PBEsol+DMFT predicts that LaFeCN (space group P4/nmm) has a maximum dynamically screened moment of a d shell in the paramagnetic state of 0.276 μ_B, a largest equal-time local magnetic moment of any d shell of 1.760 μ_B and a quasiparticle mass enhancement of 1.419.
PBEsol+DMFT gives a (100) slab of ScNiAlN (space group P4/nmm) (6.6 Å film) a maximum dynamically screened moment of a d shell in the paramagnetic state of 0.155 μ_B, a largest equal-time local magnetic moment of any d shell of 0.965 μ_B and a quasiparticle mass enhancement of 1.317.